DFT results

We ran rev-vdW-DF2 on the S monomer on monolayer WS2 (remark: not checked against measurements) and found that its adatom adsorption energy, E_ads = E(slab+atom) − E(slab) − E(atom) is -1.957 eV.
We ran r2SCAN on HSE06 geometries on the complex formed by an O vacancy and a F-for-O substitution (VO–FO) in argutite (GeO2) (charge 0, spin 1/2, about C2v symmetry, nucleus: O with 3 Ge at 1.87 to 1.92 Å, 4.44 Å from the atom with the most spin, mean of 2 alike) and found that its ¹⁷O CQ is 7.73 MHz and its site spin magnetisation (Voronoi-cell integration) is 0.004 electrons.
When Si on As's site next to a vacancy of As in zinc-blende GaAs (F-43m) (charge +1, spin 1/2, about Cs symmetry, nucleus: Ga with 3 As at 2.40 Å, 4.34 Å from the atom with the most spin, mean of 2 alike) is calculated with HSE06 (remark: this charge is never the stable one), the site spin magnetisation (Voronoi-cell integration) is 0.086 electrons, the net s-electron spin within the atom's projector augmented-wave sphere is 0.002 electrons, the local p-channel spin population (PAW-sphere projection) is 0.030 electrons and the d-projected spin magnetization within the atom's PAW sphere is 0.001 electrons.
When the reaction Hf(N(CH3)2)3(NH2)(Cp)* → Hf(HN(CH3)2)(N(CH3)2)2Cp(NH)* on Hf/N-terminated HfN(100) is calculated with harmonic transition-state theory on r2SCAN+rVV10//rev-vdW-DF2 (remark: the same calculation in rev-vdW-DF2 missed its lab check on barriers; a much lower path may exist), the log10 of the rate constant of the forward reaction in s⁻¹ at 200 °C is -6.6, the log10 of the rate constant of the forward reaction in s⁻¹ at 300 °C is -3.0, the log10 of the rate constant of the forward reaction in s⁻¹ at 400 °C is -0.5 and the log₁₀ of the backward rate constant kb (s⁻¹) at 300 °C is -3.0.
When the aqueous-phase TS2 for H3O⁺ acid hydrolysis of the Si-O bond in the SiO2 model cluster Si(OSiH3)(OH)2-OSiH3 (4 further explicit waters, etchant at 1 mol/L, associative path; at this point: H transfer) is calculated with ωB97M-V/SMD//B3LYP-D4, the Wiberg bond index of the Si–O bond to the leaving group is 0.68, the IAO-derived charge of the silicon center is 1.88 e and the IAO charge on the leaving O is -1.01 e.
When Cl bound to the Ti vacancy in Ti5Si3 (P6_3/mcm) (the lowest of the inequivalent Ti sites, Cl next to 5 Ti) is calculated with r2SCAN, the d_min(Cl-Ti) is 2.39 Å and the d(Cl–V_Ti) with the vacancy at the nearest ideal Ti site is 2.12 Å.
We ran RPBE//rev-vdW-DF2 on the reaction ZrCl4(gas) + 8 SiH3Cl(gas) ⟶ ZrSi2(solid) + 6 SiCl2(gas) + 12 H2(gas) (remark: this method missed its lab check, putting depositions too far uphill) and found that its ΔE_rxn (electronic) is 8.57 eV, its thermodynamic driving force as ΔG of reaction at 200 °C, each gas at 1 bar is 2.74 eV, its thermodynamic driving force as ΔG of reaction at 300 °C, each gas at 1 bar is 1.66 eV and its thermodynamic driving force as ΔG of reaction at 400 °C, each gas at 1 bar is 0.57 eV.
We ran r2SCAN on a Zn atom (bonded to 4 O; to 5 O without the defect; 2.29 Å from the defect) at an O vacancy with one H 2.4 Å away (charge -1; as H on metal; the missing O was bonded to 4 Zn; the metals nearest to the vacant site are Zn at 1.6 Å, Zn at 1.6 Å, Zn at 1.8 Å, Zn at 2.3 Å and Zn at 3.2 Å) in amorphous Ga-Zn-O with Ga:Zn = 1:5 (remark: not checked against measurements; a learned potential made the glass; the structure isn't a minimum in HSE06; it may ionize in a larger cell; metals trap two of the electrons, and in HSE06 such forms are almost never as stable as charge +1; without the cell's charged background, about 0.2 eV higher per unit of positive charge; with the core hole its sign may differ) and found that its initial-state Zn 1s core-level binding energy shift relative to the Zn average in the defect-free film is 0.41 eV and its initial-state contribution to the Zn 1s binding energy shift, referenced to the same atom with no defect present is 0.53 eV.
We ran r2SCAN on In2O3 (Ia-3) with Re on 3.12% of the In sites (9.5×10²⁰ cm⁻³) (periodic array of neutral dopants, site beside 6 O, at the undoped r2SCAN lattice, site symmetry -3, no spin-orbit coupling) (remark: not checked against measurements) and found that its change in VBM energy due to doping, with the host atom cores as reference is -0.051 eV, its remaining spectral weight at the top of the valence band is 87 %, its fraction of the valence band edge state on rhenium is 0.2 %, its valence-band-edge spin splitting ΔEv (minority − majority) is 0.017 eV, its shift of the conduction band minimum on doping, referenced to the host atomic cores is 0.034 eV and its unfolded spectral weight of the conduction band minimum is 89 %.
We ran PBEsol on the polar Pca2₁ phase of Hf0.5Zr0.5O2 with 6.25 cat.% Al and 6.25 cat.% Ta (clamped to the polar phase's (001) plane at -2% biaxial strain, in its own lowest orientation, one quasi-random Hf14Zr14Al2Ta2O64 cell) (remark: not checked against measurements) and found that its computed Eg (counting any defect levels) is 3.69 eV.
When an Ir atom inserted into amorphous GeSe2 (mean over cells' lowest sites) is calculated with r2SCAN+rVV10 on r2SCAN geometries (remark: not checked against measurements; a learned potential made the glass; the guest binds to a flaw of the glass in some cells), the (0/1+) donor level above the valence band is 0.52 eV and the (1−/0) acceptor level above the valence band is 0.62 eV.
When a freestanding 1.25 nm thick membrane with (101) surface orientation, made of IrSi (Pnma) (18 atomic layers, both faces Ir-terminated and cut 0.21 Å above the next Si layer) is calculated with PBEsol on rescaled r2SCAN geometries (remark: not checked against measurements), the formation energy per atom relative to the parent bulk crystal at 0 K is 0.358 eV per atom and the surface excess energy based on nominal area at 0 K is 2.54 J/m^2.
When Sc on Hf's site next to a vacancy of O in monoclinic HfO2 (P21/c) (charge 0, spin 1/2, on the O site with 3 Hf at a mean 2.08 Å, about C1 symmetry, nucleus: Hf with 6 O at 2.04 to 2.22 Å, 3.43 Å from the atom with the most spin) is calculated with HSE06 (remark: hardly checked against measurements for such a metal; the orbital term is left out, and may be large; the isotropic part lacks core polarization), the smallest-magnitude principal value of the ¹⁷⁷Hf hyperfine tensor is 71.4 MHz, the hafnium-177 hyperfine interaction tensor eigenvalue with the middle absolute value is 75.7 MHz and the principal component of A(¹⁷⁷Hf) with the largest absolute value is 103 MHz.
When diffusion of the pair of substitutional Ta and a vacancy on Si sites along the (114)[1-10] symmetric tilt grain boundary in C11b MoSi2 is calculated with PBEsol (remark: not checked against measurements; may depend on the cell's width), the migration barrier along [1-10] is 2.89 eV and the lowest-direction migration energy relative to bulk is 1.65 eV.
When the reaction Rh(EtCp)(CO)2* → Rh(cyclo[C(CHCH3)CHCHCHCH])(CO)2* + H* on Rh(111) precovered with 10.2 O per nm² (1.57 nm² cell) is calculated with harmonic transition-state theory on r2SCAN+rVV10//rev-vdW-DF2 (remark: the same calculation in rev-vdW-DF2 missed its lab check on clean surfaces' barriers; the barrier may be far too high, as the path may not begin at the reactant's lowest pose; the slab's lower magnetic state isn't used; may be too fast, as any rise to the separated fragments isn't counted), the log10 of the rate constant of the forward reaction in s⁻¹ at 200 °C is -0.1, the log10 of the rate constant of the forward reaction in s⁻¹ at 300 °C is 2.3, the log10 of the rate constant of the forward reaction in s⁻¹ at 400 °C is 3.9 and the log10 of the reactive uptake coefficient at 300 °C, excluding site blocking by the layer is 0.0.
We ran r2SCAN on an O atom (bonded to 2 In and 1 Zn; 3.00 Å from the defect) at interstitial H (charge -1; as a hydroxyl; nearest metals Zn at 2.6 Å, In at 2.7 Å, Ga at 2.8 Å, Zn at 2.8 Å and In at 2.8 Å) in amorphous phase of In-Ga-Zn-O with 5:1:6 cation stoichiometry (remark: not checked against measurements; a learned potential made the glass; it may ionize in a larger cell; metals trap two of the electrons, and in HSE06 such forms are almost never as stable as charge +1; without the cell's charged background, about 0.2 eV higher per unit of positive charge; with the core hole its sign may differ) and found that its initial-state O 1s core-level binding energy shift relative to the O average in the defect-free film is -0.30 eV and its initial-state contribution to the O 1s binding energy shift, referenced to the same atom with no defect present is -0.02 eV.